First-principles data

According to r2SCAN with HSE06 band edges, a strontium vacancy in strontium cobalt tantalum oxide Sr2CoTaO6 (space group Fm-3m) (in the growth that favours it most) (remark: further charges may be stable) has a formation energy with Fermi level at valence band top (charge +2) of 5.20 eV, a formation energy with Fermi level at valence band top (charge 0) of 5.40 eV, a formation energy with Fermi level at valence band top (charge -1) of 5.50 eV and a formation energy with Fermi level at valence band top (charge -2) of 6.01 eV.